According to PBE0@PBE, Ca4HfN4 [P-1] ((100)-plane biaxial strain: -2%) has a computed direct band gap of 3.091 eV. At the r2SCAN0 level, GaAs ((001)-plane biaxial strain: -1%) shows a computed direct band gap of 1.868 eV. In experiments on unstrained GaAs (F-43m), the band gap is 1.4 eV (300 K). At the GFN1-xTB (tight binding) level, ordered MoS0.5Se1.5 [Pmn2_1] (under biaxial strain of -2.4% in the (001) plane, other dimensions fixed) (remark: doubtful: it relaxed to a cell whose proportions differ from the given one's by over 8%) shows a computed direct band gap of 1.221 eV. At the optB88-vdW level, HfZrTiGeO8 [I-4] (under uniaxial strain of +1.5% in the [001] direction) shows a computed direct band gap of 3.459 eV. At the optB88-vdW level, ordered Hf0.25Zr0.25Ti0.5S2 [P3m1] ((0001)-plane biaxial strain: +1.5%) shows a computed direct band gap of 0.314 eV. At the PBEsol level, CoSbS [P2_13] shows a computed direct band gap of 0.725 eV. When CoSbS (pararammelsbergite type, Pbca) is measured, the band gap is 0.5 eV (thermal gap, from data above 600 K, resistivity vs temperature). According to r²SCAN, ordered Rb0.5K0.5Cl [P4/mmm] (under uniaxial strain of -0.8% in the [001] direction) has a computed direct band gap of 5.549 eV. According to HSE06@PBE, zinc-blende ZnS [F-43m] (at 1.5 GPa) has a computed direct band gap of 3.242 eV. When ZnS (zinc blende, F-43m) at ambient pressure is measured, the band gap is 3.7 eV.